Simulation summary

Calculations on an O atom (bonded to 1 In, 1 Ga and 1 Zn; 3.02 Å from the defect) at interstitial H (charge +1; as a hydroxyl; nearest metals Ga at 2.5 Å, In at 2.6 Å, In at 2.8 Å, Zn at 2.8 Å and Ga at 2.8 Å) in InGaZnO4 (amorphous) with LAK on r2SCAN geometries (remark: such values missed their lab check; a learned potential made the glass) yield a ¹⁷O C_Q of 4.00 MHz.